At the LDA level, tetragonal YCo2Ge2 (space group I4/mmm, no. 139) (remark: doubtful: the average over energy may be far from the value at the Fermi level itself, and can even change the other way) shows a N(E) within ~0.4 eV of E_F of 0.698 states/eV per atom.
At the PBE level, the point defect C_N (next to 2 Mo and 4 Nb) in orthorhombic NbMoN2 (space group Pmm2, no. 25) (6.25% C doping) shows a N(E) within ~0.4 eV of E_F of 0.354 states/eV per atom.
At the LDA level, a neutral Nb interstitial in beta-Nb2N (space group P-31m) (27-atom cell) shows a N(E) within ~0.4 eV of E_F of 0.501 states/eV per atom.
According to revTPSS, rhombohedral CoNiSi4 (space group R-3m, no. 166) has a N(E) within ~0.4 eV of E_F of 0.192 states/eV per atom.